DFT results

amorphous InGaZnO4 of low density (5.53 g/cm³), 24 In atoms, defect-free, quenched sample 4 / LAK on r²SCAN geometries (remark: such values missed their lab check, which had only other elements; a learned potential made the glass) / ¹¹⁵In C_Q magnitude averaged over all sites: 224 MHz / magnitude of the ¹¹⁵In quadrupole coupling constant C_Q averaged over the 16 atoms with 5 O nearest neighbors: 231 MHz / magnitude of the ¹¹⁵In quadrupole coupling constant C_Q averaged over the 8 atoms with 6 O nearest neighbors: 209 MHz
gas-phase ion-pair formation e⁻ + MoCl(NMe2) → Mo(NMe2)⁺ + Cl⁻ + e⁻ / CCSD(T)//ωB97X-D3(BJ) (remark: not checked against measurements) / minimum energy thermochemically required for the reaction at 0 K: 7.18 eV
substitutional I at a top-layer Al site of the Al-terminated γ-TiAl(110) surface, Miller indices refer to the four-atom cell / r²SCAN+rVV10 on rescaled rev-vdW-DF2 geometries (remark: the same calculation in rev-vdW-DF2 missed its lab check on pure metals; the slab may have a lower magnetic state) / reaction energy for substituting I for Al, consuming HI(g) and yielding ½ H2(g) and Al(s): -0.77 eV / solute segregation energy (zero at the corresponding site 5.5 Å deep, negative where this site is more stable): -3.24 eV
the reaction AlH2* + CuCl* → AlH2Cl* + Cu* on Cu(111) / harmonic transition-state theory on rev-vdW-DF2 (remark: this method missed its lab check on barriers; the saddle is only one stage's, and another may be higher; a lower minimum lies just before the saddle; DFT didn't follow the whole path) / log10 of the site-normalized forward rate constant in s⁻¹ at unit coverages, 200 °C: 13.0 / log10 of the site-normalized forward rate constant in s⁻¹ at unit coverages, 300 °C: 13.1 / log10 of the site-normalized forward rate constant in s⁻¹ at unit coverages, 400 °C: 13.1
wurtzite AlN (space group P63mc), Se on N's site, charge +1 / DFT (PBEsol) / nearest-neighbor Se–Al distance (3 Al atoms): 2.26 Å / Se–Al stretching force constant for the 3 nearest Al neighbors: 11.2 eV/Å² / 4th shortest Se–Al interatomic distance: 2.34 Å / bond-stretching force constant k between Se and its 4th closest Al atom: 7.3 eV/Å²
interstitial H near the interface of amorphous HfO2 on amorphous SiO2, 3.8 Å into the amorphous HfO2 from interface 1, bonded to 1 O at charge +1, bonded to 3 Hf at charge -1, Fermi level at the VBM of amorphous HfO2, against H2 molecules / DFT (r2SCAN) (remark: one site in one model; not checked against measurements) / formation energy (q = +1): -2.74 eV / formation energy (q = 0): 2.34 eV / formation energy (q = -1): 3.49 eV
gaseous MoCl5(SMe), name: pentachloro(methanethiolato)molybdenum / binary-encounter-Bethe (BEB) theory on Hartree-Fock orbitals with an ωB97M-V threshold (remark: not checked against measurements; its ionization threshold is unsure; Hartree-Fock's electronic state may differ from DFT's; spin-contaminated) / total electron-impact ionization cross section at 70 eV: 25.0 Å² / total electron-impact ionization cross section at 100 eV: 24.2 Å² / total electron-impact ionization cross section at 200 eV: 18.9 Å² / total electron-impact ionization cross section at 500 eV: 10.9 Å² / total electron-impact ionization cross section at 1000 eV: 6.59 Å²
anatase titanium(IV) oxide (space group #141), Fe on the Ti site (Fe_Ti), most favourable atomic arrangement for each defect charge / DFT (r2SCAN) (remark: not checked against measurements) / E(0/−) - E_VBM: 1.02 eV / dε(0/-1)/dP, referenced to the VBM: 18 meV/GPa / pressure coefficient of the depth of the (0/-1) charge transition level below the conduction band edge: -21 meV/GPa
isolated neutral Zn–Te diatomic system, lowest-energy spin-unrestricted solution found / scalar-relativistic r²SCAN / expectation value of the total spin-squared operator S² at r = 0.3 Å: 0.00 / expectation value of the total spin-squared operator S² at r = 0.35 Å: 2.00 / expectation value of the total spin-squared operator S² at r = 0.4 Å: 1.00 / expectation value of the total spin-squared operator S² at r = 0.45 Å: 1.02 / expectation value of the total spin-squared operator S² at r = 0.5 Å: 2.01 / expectation value of the total spin-squared operator S² at r = 0.6 Å: 2.01
zirconium diphosphide (space group #62), at the r2SCAN equilibrium geometry, lattice constants ordered b < a < c / DFT (r2SCAN) / resistivity–mean free path product for transport along a, constant-λ approximation: 39.0 ×10⁻¹⁶ Ω m² / resistivity–mean free path product for transport along b, constant-λ approximation: 50.2 ×10⁻¹⁶ Ω m² / c-axis ρ₀λ figure of merit in the constant-mean-free-path approximation: 96.0 ×10⁻¹⁶ Ω m² / ρλ product (constant mean free path, from the direction-averaged conductivity): 53.6 ×10⁻¹⁶ Ω m²
LaCoSi3 (space group I4mm), r2SCAN structure / r²SCAN + Boltzmann transport with a constant mean free path (remark: this method missed its lab check; the bands' parts of the mean Hall coefficient nearly cancel, so unequal scattering could change even its sign) / weak-field ordinary Hall coefficient at 295 K with the magnetic field along the a axis: 0.791 ×10⁻¹⁰ m³/C / ordinary weak-field Hall coefficient at 295 K with the field along the c axis (negative for electron-like carriers): 0.697 ×10⁻¹⁰ m³/C / ordinary ⟨R_H⟩ (295 K, B → 0, orientation average): 0.760 ×10⁻¹⁰ m³/C
the gas-phase reaction AlMe2(dmae) → AlMe2 + dmae, dmae: 2-dimethylaminoethoxo / a collision-limit estimate on ωB97M(2)//PBE0-D3(BJ) (remark: not checked against measurements) / log₁₀ of the upper-bound high-pressure-limit rate coefficient in s⁻¹ at 200 °C: -43.2 / log₁₀ of the upper-bound high-pressure-limit rate coefficient in s⁻¹ at 300 °C: -32.1 / log₁₀ of the upper-bound high-pressure-limit rate coefficient in s⁻¹ at 400 °C: -24.3
hafnium metal (space group #194), bound vacancy–nitrogen pair, vacancies in thermal equilibrium, N2 partial pressure of 1 bar, neglecting compound formation / PBEsol on rescaled r²SCAN geometries (remark: not checked against measurements; a site further from the vacancy may bind it more; beyond the dilute limit, so only a formal value) / log₁₀ c_eq (dissolved N atoms per host atom, T = 100 °C): 13.2 / log₁₀ c_eq (dissolved N atoms per host atom, T = 400 °C): 5.7 / log₁₀ c_eq (dissolved N atoms per host atom, T = 800 °C): 2.3
the gas-phase dissociation SiF3(NiPr2) → SiF3 + NiPr2 / ωB97M-V//ωB97X-D3(BJ) (remark: not checked against measurements) / bond cleavage energy at 0 K: 4.59 eV
bare (100) face of TiN, tetrakis(dimethylamido)hafnium adsorbed on a full inhibitor layer of acetic acid (bound by AcOH → C2H3O2* + ½ H2; 5.6 per nm²), less one molecule per cell,, 1.78 nm² supercell / transition-state theory on optB88-vdW//r²SCAN+rVV10 (remark: not checked against measurements; its electronic state is in doubt; with estimated vibrations) / Arrhenius activation energy of molecular desorption at 250 °C: 1.29 eV / common logarithm of k_des in s⁻¹ for the molecularly adsorbed species leaving intact at 150 °C: 3.7 / common logarithm of k_des in s⁻¹ for the molecularly adsorbed species leaving intact at 250 °C: 6.6 / common logarithm of k_des in s⁻¹ for the molecularly adsorbed species leaving intact at 350 °C: 8.6
a-SiO2 (1.4 free OH nm⁻²), etch step (*O)3Si(OH) + HF(g) → (*O)2SiF(OH) + *OH (HF breaking the Si-O back bond), Si center with Si-O distances of 1.62, 1.63, 1.65 and 1.66 Å before reaction, 1.66 Å bond cleaved, 1.45 nm² simulation cell / r²SCAN+rVV10 (remark: one patch of a glass that a learned potential made; one site of one small amorphous model; the surface is metastable, as it has a lower form) / highest occupied level of the slab relative to the vacuum level before reaction: -8.00 eV / energy of the lowest unoccupied state of the initial slab, referenced to vacuum: -2.21 eV / change in the slab's outward dipole per simulation cell on going from the unreacted surface to the saddle point: 0.02 e Å